PBEsol predicts that Pr2AlNiO6 in R-3 (remark: doubtful) has a mean interatomic distance between nickel and its 6 nearest neighbouring atoms of 2.007 Å.